DFT results

crystal, symmetry, case, method, shortest B-Al distance [Å], shortest B-Ti distance [Å], distance of B from the nearest ideal Al site [Å]
Ti2AlN, P63/mmc, "point defect B_i, most stable site, B next to 3 Al and 6 Ti", DFT (r2SCAN), 2.09, 2.70, 1.72